Simulation summary

Formula & Space group & Theory & Remark & Energy of mixing from MgScRhPt and MgTiRhPt in the P-42m structure [meV/atom] \\
\hline
Pt2Rh2TiScMg2 & P-42m & r2SCAN & doubtful: the cell and its end members may not have kept one structure & 12.07 \\